Simulation summary

According to GGA-PBEsol, a neutral C vacancy in Zr4C3N (Pm-3m) (32-atom cell, from the pure elements) has a formation energy of 1.21 eV.